crystal  space group  functional  remark  energy of mixing from NbCo2 and WCo2 in the Fd-3m structure [meV/atom]
Nb7WCo16  P-43m  r²SCAN  doubtful: the cell and its end members may not have kept one structure  17.31
NbWCo4  F-43m  SevenNet-l3i5 (machine-learned potential)  doubtful: the cell and its end members may not have kept one structure  16.57